Simulation summary

formula; space group; functional; result
MnSb2Sr2; Pnma, #62; r2SCAN+rVV10; "average QTAIM charge of Sr 1.41 e; average QTAIM charge of Mn 0.56 e; average QTAIM charge of Sb -1.69 e"
PO2F; P212121; r2SCAN+rVV10; "average QTAIM charge of P 3.89 e; average QTAIM charge of O -1.54 e; average QTAIM charge of F -0.82 e"
Gd3O24Y13; P1, #1; r2SCAN meta-GGA; "average QTAIM charge of Gd 2.12 e; average QTAIM charge of Y 2.21 e; average QTAIM charge of O -1.46 e"
Cr2H6In3KO14; R-3m, #166; r2SCAN meta-GGA; "average QTAIM charge of K 0.89 e; average QTAIM charge of In 2.06 e; average QTAIM charge of Cr 2.20 e; average QTAIM charge of O -1.08 e; average QTAIM charge of H 0.61 e"
Ni2Sc3Zn; P4/mmm, #123; r2SCAN meta-GGA; "average QTAIM charge of Sc 1.47 e; average QTAIM charge of Ni -1.59 e; average QTAIM charge of Zn -1.23 e"
IrO4Sr; Cmc2_1, #36; r2SCAN meta-GGA; "average QTAIM charge of Sr 1.67 e; average QTAIM charge of Ir 2.29 e; average QTAIM charge of O -0.99 e"
Hf3Ga3Al; Cmcm; r2SCAN meta-GGA; "average QTAIM charge of Hf 1.33 e; average QTAIM charge of Ga -1.64 e; average QTAIM charge of Al 0.92 e"
Cl6TlU; C2/m, #12; r2SCAN+U; "average QTAIM charge of Tl 0.84 e; average QTAIM charge of U 2.53 e; average QTAIM charge of Cl -0.56 e"
CN5Zr6; C2/m, #12; r2SCAN meta-GGA; "average QTAIM charge of Zr 2.00 e; average QTAIM charge of C -2.23 e; average QTAIM charge of N -1.95 e"
C6H4ClNO3; P2_1/c, #14; r2SCAN+rVV10; "average QTAIM charge of C 0.62 e; average QTAIM charge of H 0.37 e; average QTAIM charge of O -1.24 e; average QTAIM charge of N -1.33 e; average QTAIM charge of Cl -0.21 e"
In3Mg4; I4/mmm, #139; r2SCAN meta-GGA; "average QTAIM charge of Mg 1.27 e; average QTAIM charge of In -1.67 e"
Br6Na3Sc; P-31c, #163; r2SCAN+rVV10; "average QTAIM charge of Na 0.88 e; average QTAIM charge of Sc 1.94 e; average QTAIM charge of Br -0.76 e"
Rb2KBi; P63/mmc; r2SCAN+rVV10; "average QTAIM charge of Rb 0.66 e; average QTAIM charge of K 0.69 e; average QTAIM charge of Bi -2.02 e"
Ba4O12TiZr3; I4mm, #107; r2SCAN meta-GGA; "average QTAIM charge of Ba 1.58 e; average QTAIM charge of Zr 2.63 e; average QTAIM charge of Ti 2.35 e; average QTAIM charge of O -1.38 e"
I6LaNa3; C2, #5; r2SCAN+rVV10; "average QTAIM charge of Na 0.87 e; average QTAIM charge of La 1.89 e; average QTAIM charge of I -0.75 e"
LaSi8Y9; P2_1, #4; r2SCAN meta-GGA; "average QTAIM charge of La 1.29 e; average QTAIM charge of Y 1.53 e; average QTAIM charge of Si -1.88 e"